First-principles data

compound  symmetry  method  magnetization M [μB/atom]
NiCu2Zn5  I4/mmm  r2SCAN+rVV10  0.00
Sc₅Si₃  P6₃/mcm  r2SCAN+rVV10  0.00